tetragonal Cu₂Ni₂InSb (P-4m2), 2/2 superlattice by vdW-DF-cx => density of states within about 0.4 eV of the Fermi level 0.726 states/eV per atom
tetragonal MgLa₂C₂ (I4/mmm) by HSE06 hybrid DFT => density of states within about 0.4 eV of the Fermi level 0.374 states/eV per atom
MnPt4Ni3 (I4/mmm) by DFT (PBEsol) => density of states within about 0.4 eV of the Fermi level 1.335 states/eV per atom, spin polarisation near the Fermi level -3.30 %, largest spin moment on one atom 3.249 μB
tetragonal Sc₂Ni₈ZnAu (P-4m2), 1/1 superlattice by MS2 => density of states within about 0.4 eV of the Fermi level 0.712 states/eV per atom
YSn (Cmcm) by DFT-LDA => density of states within about 0.4 eV of the Fermi level 0.567 states/eV per atom
tetragonal CsKGa₂Pb₂ (P4mm) by OFR2 => density of states within about 0.4 eV of the Fermi level 0.315 states/eV per atom
AuIn (Pnma) by HSE12s+SOC => density of states within about 0.4 eV of the Fermi level 0.267 states/eV per atom
tetragonal SrPt₂Sb₂ (P4/nmm) by r2SCAN meta-GGA => density of states within about 0.4 eV of the Fermi level 0.462 states/eV per atom
tetragonal ZrNbFe (P4/mmm), 1/1 superlattice by DFT-LDA => density of states within about 0.4 eV of the Fermi level 0.888 states/eV per atom, spin polarisation near the Fermi level 2.51 %, largest spin moment on one atom 0.658 μB, magnetocrystalline anisotropy (positive for an easy axis) -0.002 meV/atom, magnetocrystalline anisotropy per volume (positive for an easy axis) -0.018 MJ/m³, orbital moment of the most magnetic element 0.010 μB
Zr6PtPd (Pm-3) by DFT (PBEsol) => density of states within about 0.4 eV of the Fermi level 1.111 states/eV per atom
Zn2GaAl (C2/m) by r2SCAN-L => density of states within about 0.4 eV of the Fermi level 0.306 states/eV per atom
MnP-type nickel monosilicide (Pnma) by HSE06 hybrid DFT => density of states within about 0.4 eV of the Fermi level 0.184 states/eV per atom
tetragonal Ti₂TaVN₂ (P4mm) by DFT-LDA => density of states within about 0.4 eV of the Fermi level 0.543 states/eV per atom
rock salt zirconium carbide (Fm-3m) by DFT (PBEsol) => density of states within about 0.4 eV of the Fermi level 0.164 states/eV per atom, shear modulus (Hill average) 170.1 GPa, Young's modulus (Hill average) 411.9 GPa, elastic constant C11 498.8 GPa, elastic constant C12 106.4 GPa, elastic constant C44 154.7 GPa; vs experiment: shear modulus = 172 GPa (single crystal, 298 K, carbon-deficient, C/Zr 0.89-0.94), Young's modulus = 400 GPa (ceramic, typical value), C11 = 472 GPa (rock salt, single crystal), C12 = 98.7 GPa (rock salt, single crystal), C44 = 159.3 GPa (rock salt, single crystal)
ScCo3B2 (P6/mmm) by mBEEF => density of states within about 0.4 eV of the Fermi level 0.531 states/eV per atom
tetragonal Hf₂TaNbCr₈ (P-4m2), 1/1 superlattice by r2SCAN meta-GGA => density of states within about 0.4 eV of the Fermi level 0.644 states/eV per atom
tetragonal Ni₂Al (I4/mcm) by HSE06 hybrid DFT => density of states within about 0.4 eV of the Fermi level 0.380 states/eV per atom
orthorhombic Sn₆TeSe (Pmmm), 1/1 superlattice by r2SCAN meta-GGA (remark: doubtful) => density of states within about 0.4 eV of the Fermi level 0.409 states/eV per atom
orthorhombic Cu2GeSe3 (Imm2) by DFT (PBEsol) => density of states within about 0.4 eV of the Fermi level 0.198 states/eV per atom
orthorhombic VAu₂ (Immm) by vdW-DF-cx => density of states within about 0.4 eV of the Fermi level 1.017 states/eV per atom, spin polarisation near the Fermi level 65.96 %, largest spin moment on one atom 1.600 μB
orthorhombic TaNi₃AlGa (Pmmm), 1/1 superlattice by DFT (PBEsol) => density of states within about 0.4 eV of the Fermi level 0.666 states/eV per atom
rhombohedral BaLi₂Ga (R-3m) by DFT (PBEsol) => density of states within about 0.4 eV of the Fermi level 0.721 states/eV per atom
tetragonal YPd₂SiP (I4mm) by LAK => density of states within about 0.4 eV of the Fermi level 0.352 states/eV per atom
CrW3 (Immm) by DFT (PBEsol) => density of states within about 0.4 eV of the Fermi level 0.597 states/eV per atom